r²SCAN+rVV10 predicts that an isolated slab with 6 metal-atom layers built from bulk P21/c ZrO2 in the (011) orientation (adsorbate-free) (remark: not checked against measurements) has a tensile surface stress along the 5.13 Å in-plane lattice vector (compression negative) of -1.45 N/m, a surface stress in the in-plane direction orthogonal to the 5.13 Å edge of the surface cell (positive values tensile) of 1.96 N/m and an abs. shear surface stress (along the 5.13 Å cell axis) of 0.26 N/m.